With r2SCANh, we obtain for K2ClF in P4/mmm a theoretical band-gap energy of 6.54 eV.
Calculations on Sb2Sr2MgFe2O8 in I4/mmm with PBE+D3(BJ) yield a largest on-site spin moment of 2.234 μB.
With PBE+D3(BJ), we obtain for PtSn2 in P-3m1 a lowest zone-centre optic mode frequency (negative when imaginary) of 98.56 cm⁻¹.
Calculations on ZnCd3Te4 in P-43m with PBE+D3 yield a theoretical direct gap Eg,dir of 0.791 eV.
Calculations on TiNiGePb in Pmn2_1 with PET-OMat-S (machine-learned potential) yield a lowest zone-centre optic mode frequency (negative when imaginary) of 53.47 cm⁻¹.
With PET-OMat-S (machine-learned potential), we obtain for HfTiO4 in Pc (ε_[001] = +0.75%, uniaxial) a ΔE vs. the undeformed cell of 0.584 meV per atom and a uniaxial stress σ (positive in tension) of 2.243 GPa.
With r2SCAN, we obtain for AgSbOTe in P3m1 an electronic density of states near the Fermi level (within about 0.4 eV) of 0.374 states/eV per atom.
Calculations on In4PAsSb2 in Cm (+3% (001) biaxial strain) with PBE+D3(BJ) (remark: doubtful) yield an electronic density of states near the Fermi level (within about 0.2 eV) of 0.040 states/eV per atom.
Calculations on NaBaCeSbO6 in F-43m (ε_[111] = -1%, uniaxial) with PBEsol (remark: doubtful: the cells may differ in a second way, such as a distortion that only some of them made, so their differences needn't come from the stated change) yield a ⟨dNN⟩ of 2.187 Å, a distance from cerium to the closest atom in its first coordination shell of 2.194 Å and a maximum distance from Ce to its first-shell neighbors of 2.204 Å.
Calculations on NbPt3S6Se2 in P2/m with optB88-vdW yield a V/N of 20.2 Å³ per atom.
With PBEsol, we obtain for InB3N4 in P3m1 a lowest zone-centre optic mode frequency (negative when imaginary) of 111.6 cm⁻¹.
Calculations on LaInV2O8 in I-4m2 (lattice parameters set to LaYV2O8 values) with r2SCAN yield a theoretical direct gap Eg,dir of 2.717 eV.
With PBE+D3(BJ), we obtain for Cs2RbInF6 in Fm-3m (ε_[111] = -1.5%, uniaxial) (remark: doubtful) a hole effective mass (harmonic mean over directions) of 1.892 m0.
Calculations on La4Bi3 in I-43d with PBEsol yield a V/N of 32.9 Å³ per atom.
Calculations on LaLuN2 in P4/mmm with MACE-MPA-0 (machine-learned potential) yield a V/N of 16.2 Å³ per atom.
Calculations on InAl3O6 in R3 with SevenNet-0 (machine-learned potential) yield a compression modulus of 194 GPa.